With r²SCAN, we obtain for Zn2Ca3Ge3 [Cmcm] a theoretical E_gap of 0.00 eV.
Calculations on NaHoGe2Te4 [Pbam] with r²SCAN+rVV10 yield a compression modulus of 29 GPa.
Calculations on an Al2AgPS6(100) slab [Fdd2] (slab: large) with the study of adsorption in HSE06 (starting from r²SCAN's structures) yield an adsorption energy E_ads of CO calculated with the HSE06 hybrid functional of -0.52 eV.
With r²SCAN+rVV10, we obtain for a ReW2VZr2O16(11-1) slab [Pm] (remark: a learned potential puts a cut that couldn't be used 0.26 J/m² lower) an electron affinity (semilocal DFT) of 6.05 eV and an IE (semilocal DFT) of 8.50 eV.
Calculations on CaNdNiTaO6 [Pc] with PBE0 (remark: 4f levels left out) yield a theoretical smallest direct gap of 5.99 eV.
Calculations on Al4AgBaSi2 [R-3m] with GGA-PBEsol yield a ΔH_f of -0.20 eV per atom.
Calculations on Ti3O [P6_222] with r²SCAN yield a D_calc of 4.87 g/cc, an energy relative to competing phases of 38 meV per atom, a cohesive energy of 5.72 eV per atom and a DOS at the Fermi level of 0.70 per eV per atom.
With r²SCAN, we obtain for a Ti6Hf3BaC6O6(001) slab [C2/m] a surface energy σ of 0.74 J m-2.
With r²SCAN, we obtain for ordered Ga1.5Al0.5O3 [Pna2_1] a compression modulus of 208 GPa.
With r²SCAN, we obtain for Nb2Ni5Si3P3S2 [P3m1] a D_calc of 5.53 g/cc, an energy relative to competing phases of 54 meV per atom, a cohesive energy of 5.09 eV per atom and a DOS at the Fermi level of 0.45 per eV per atom.
With r²SCAN+rVV10, we obtain for CoHf2Te2 [C2/m] a compression modulus of 35 GPa.
With r²SCAN+U, we obtain for Co8WO4(SO4)7 [Cmm2] a magnetic moment per atom of 0.00 Bohr magnetons per atom.
Calculations on Cs3LiAgCuTeS2 [P21/m] with HSE06+D3 yield a ΔH_f of -0.96 eV per atom.
With r²SCAN+U+rVV10, we obtain for Ni3H2N8O24 [P2_1/c] a ΔH_f of -0.56 eV per atom.
Calculations on Lu2Ca4O7 [R-3m] with r²SCAN yield a modulus of rigidity of 68 GPa and a tensile modulus of 174 GPa.
Calculations on A15 Ta3Ge [Pm-3n] with GGA-PBEsol yield a modulus of rigidity of 68 GPa and a tensile modulus of 183 GPa.
Calculations on RuFe3Zr4Ge4 [P-42m] with r²SCAN yield a modulus of rigidity of 77 GPa and a tensile modulus of 197 GPa.
With DD-RSH-CAM with spin-orbit coupling, we obtain for Lu7GeNb7WO32 [P2] a theoretical E_gap of 3.53 eV.
With the study of doping limits (r²SCAN+rVV10, against HSE06's band edges), we obtain for La2SrGeTe2 [P-3m1] a p-type Fermi level limit above E_v of 0.43 eV and an E_C − E_F at the n-type doping limit of -1.00 eV.
Calculations on a Ni4CaO8(01-15) slab [R-3m] with r²SCAN+U (remark: may be polar) yield a surface energy σ of 0.96 J m-2.
With r²SCAN+rVV10, we obtain for a CdNa2Te2(101) slab [Ibam] a surface energy σ of 0.37 J m-2.
With r²SCAN+U, we obtain for FeCaO4 [I4_1/amd] a maximum on-site magnetic moment of 1.38 Bohr magnetons, a saturation magnetization of 0.00 T and an energetic preference for ferromagnetism over the lowest-lying alternative ordering of -17 meV per magnetic atom.
With derived from HSE06, and from the study of self-trapping (r²SCAN, with the carrier's self-interaction removed), with any spin-orbit correction, we obtain for Cs8N22O2 [Pc] a theoretical band gap (including any spin-orbit correction) minus the self-trapped hole level depth of 1.17 eV.
Calculations on TcLi48O22N [Pm] with HSE yield a theoretical E_gap of 2.69 eV.